Computed values

We ran r2SCAN molecular dynamics on the recoil ejection of Hf from the surface of bare HfN(100) (kick along the outward normal to the Hf atom, which has 5 Hf-N bonds to the surface and lies 0.14 Å below the highest atom, 0.82 nm² cell at 0 K, one trajectory after a recoil of 10.5 eV) and found that its spin moment inside the atomic spheres of the hafnium at 16.08 fs is 0.34 μ_B, its spin moment inside the atomic spheres of the hafnium at 32.89 fs is 0.44 μ_B, its spin moment inside the atomic spheres of the hafnium at 49.74 fs is 0.40 μ_B, its spin moment inside the atomic spheres of the hafnium at 72.19 fs is 0.36 μ_B, its spin moment inside the atomic spheres of the hafnium at 103.07 fs is 1.20 μ_B and its spin moment inside the atomic spheres of the hafnium at 136.75 fs is 1.27 μ_B.